gaseous ZrCl3(hfac)⁻, doublet, anion of: trichloro(hexafluoroacetylacetonato)zirconium
functional: ωB97X-D3(BJ)
length of the shortest bond between central Zr and ligand Cl: 2.388 Å
center-to-ligand d_max(Zr–Cl): 2.430 Å
length of the shortest bond between central Zr and ligand O: 2.011 Å
center-to-ligand d_max(Zr–O): 2.042 Å
minimum bond angle θ(Cl–Zr–Cl): 94 deg
θ_max(Cl–Zr–Cl): 117 deg